DFT results

- AgCu₄Ba (Cmmm, #65): r2SCAN bulk modulus B 76 GPa
- Al₆Co₂BeO₁₂ (R3̄m, #166): r2SCAN+U lowest optical phonon frequency at Γ 107 1/cm